First-principles data

r2SCAN run on SrCoRuO5 (strontium cobalt ruthenium oxide) (No. 14), (120) facet finished: γ_surf = 0.64 J/m2
r2SCAN run on YS2 (yttrium sulfide) (No. 12), (201) facet finished: γ_surf = 0.51 J/m2
r2SCAN run on Sc6Co2Ge (scandium cobalt germanide) (No. 71), (110) facet, no spin (remark: perhaps lowered by a distortion) finished: γ_surf = 1.37 J/m2
r2SCAN run on TiGe (titanium germanide) (No. 62), (210) facet finished: γ_surf = 1.13 J/m2
r2SCAN run on ordered Zr0.8Ti0.2N(310) slab (No. 87) finished: γ_surf = 1.53 J/m2
r2SCAN run on MgNiSnO4 (magnesium nickel tin oxide) (No. 91), (102) facet (remark: may be polar) finished: γ_surf = 1.66 J/m2
r2SCAN run on Zr2Ti2C3 (zirconium titanium carbide) (No. 12), (201) facet finished: γ_surf = 2.18 J/m2
r2SCAN run on Ca5Si2N6 (C2/m), (11-3) surface finished: γ_surf = 1.17 J/m2
r2SCAN run on AlZnAsS(01-18) slab (No. 160) finished: γ_surf = 0.71 J/m2
r²SCAN+rVV10 run on AgCu2SbTe4 (I-4), (211) surface finished: γ_surf = 0.42 J/m2
r2SCAN run on rock-salt CdSe(210) slab finished: γ_surf = 0.43 J/m2
r²SCAN+rVV10 run on LiMnO4·3H2O(20-21) slab (No. 186), no spin finished: γ_surf = 0.35 J/m2
r2SCAN run on Pd4InSi (palladium indium silicide) (No. 26), (011) facet finished: γ_surf = 1.43 J/m2
r2SCAN run on orthorhombic Sr2SiO4(001) slab finished: γ_surf = 0.84 J/m2
r2SCAN run on MnRu2Al3 (P4/mmm), (103) surface finished: γ_surf = 2.18 J/m2
r2SCAN run on Sn2Cd2Sb3N(100) slab (No. 5) finished: γ_surf = 0.41 J/m2